DFT results

Compound & Space group & experiment & Theory & Result \\
\hline
Cs₆AuO₂Cl & #187 & - & DFT (r2SCAN) & density 4.76 g/cm3; energy relative to the most stable decomposition products 7 meV per atom; atomization energy per atom 2.66 eV atom⁻¹ \\
TaRh2Zn & I4/mmm & - & DFT (r2SCAN) & density 12.94 g/cm3; atomization energy per atom 5.73 eV atom⁻¹; DOS at the Fermi level 0.28 per eV per atom \\
rhombohedral CsPbF₃ & - & CsPbF3 (Pm-3m): density = 6 g/cm³ & r2SCAN+rVV10 & density 6.15 g/cm3; energy relative to the most stable decomposition products 8 meV per atom; atomization energy per atom 4.05 eV atom⁻¹ \\
Cs₂S₂ & #205 & Cs2S2 (Immm): density = 3.83 g/cm³ & r2SCAN+rVV10 & density 3.18 g/cm3; energy relative to the most stable decomposition products 83 meV per atom; atomization energy per atom 3.00 eV atom⁻¹ \\
LaYSc₂O₆ & #31 & - & DFT (PBE) & density 5.27 g/cm3; energy relative to the most stable decomposition products 24 meV per atom; atomization energy per atom 7.05 eV atom⁻¹ \\
BaFe₂S₃ & #38 & - & DFT (r2SCAN) & density 4.26 g/cm3; atomization energy per atom 4.61 eV atom⁻¹ \\
AgCuF₄ & #2 & - & DFT (r2SCAN) & density 5.17 g/cm3; atomization energy per atom 3.28 eV atom⁻¹ \\
Cs2Eu2OTe2 & I4/mmm & - & r2SCAN+rVV10 & density 5.78 g/cm3; energy relative to the most stable decomposition products 54 meV per atom; atomization energy per atom 3.97 eV atom⁻¹; DOS at the Fermi level 0.05 per eV per atom \\